First-principles data

*H₂O + *O → 2 *OH over TiN(100) (N/Ti-terminated) by r²SCAN+rVV10//rev-vdW-DF2 (remark: not checked against measurements) -> reaction energy (each species adsorbed separately) -0.73 eV
bare Cu(111), reaction AlMe3 → C3H8Al* + H* (by C-H scission; AlMe3 = trimethylaluminium), 0.88 nm² cell by r²SCAN+rVV10 (remark: not checked against measurements) -> reaction energy (from the separated reactants to the adsorbed products) -0.92 eV
splitting of Al(CH₃)Br* into co-products AlBr* and CH₃* on the (321) face of molybdenum by optB88-vdW//rev-vdW-DF2 (remark: this method puts whole depositions too far uphill) -> reaction energy (each species adsorbed separately) -0.90 eV
amorphous Si3N4 with 4.3 NH2 and 4.3 NH per nm², reaction N-H* + BCl3 → N-BCl2* + HCl, 1.16 nm² cell by rev-vdW-DF2//r²SCAN+rVV10 (remark: not checked against measurements; its edge-sharing tetrahedra may be unusually reactive; one patch of a glass that a learned potential made; the slab has a lower form) -> reaction energy (from the separated reactants to the separated products) -0.52 eV